{"formula": "La3NiRh2Sn3", "sg": "P-62m", "xc": "r²SCAN", "C11 [GPa]": 139, "C12 [GPa]": 67.4, "C13 [GPa]": 73.3, "C33 [GPa]": 154, "C44 [GPa]": 47.7}